DFT results

Compound; Symmetry; Theory; Shear modulus [GPa]; Young's modulus [GPa]
Rh₃Pd; P4/mmm; DFT-r2SCAN; 121; 314
Ca2GeO4; Fd-3m; r2SCAN+rVV10; 72; 184
MgSi; P2₁/m; DFT-PBEsol; 31; 79
ScFe10Si2; Immm; DFT-r2SCAN; 87; 218
Cu2NiTeO6; Ibca; r2SCAN+U; 64; 171
Ga₂Si₂O₇; C2/c; DFT-r2SCAN; 72; 182
Mg₃Au; P-3c1; DFT-r2SCAN; 35; 88
InHf₃N₂; P6₃/mmc; DFT-PBEsol; 113; 282